DFT (r2SCAN) predicts that tetragonal Be6GeO8 (No. 121) has a density of 3.62 g/cm³, an energy above competing phases of 64 meV/atom and a cohesive energy of 5.98 eV/atom.

r²SCAN+U gives orthorhombic Na2MgMnF6 (No. 33) a shear modulus of 36 GPa and a Young's modulus of 93 GPa.

the Boltzmann equation for a metal (r²SCAN, scaled by Ziman's formula, with PBEsol's spin-orbit correction) gives trigonal Ta3Cr8Al (No. 156) a phonon-limited resistivity at 77 K by Ziman's formula in r2SCAN, with any correction for spin-orbit coupling of 4.15 μΩ cm.

DFT (r2SCAN) gives trigonal K8LiTe (No. 156) a magnetic moment of 0.00 μB per atom.